Simulation summary

sapphire (Al2O3) by r²SCAN → bulk modulus 256 GPa [measured: bulk modulus = 253 GPa (corundum, adiabatic)]
Ta-Be compound Ta2Be (space group No. 140) by r²SCAN → bulk modulus 197 GPa
Sc-Bi compound Sc3Bi (space group No. 221) by r2SCAN+rVV10 → bulk modulus 67 GPa
Sc5Co2Bi (space group P4/mmm) by r2SCAN+rVV10 → bulk modulus 75 GPa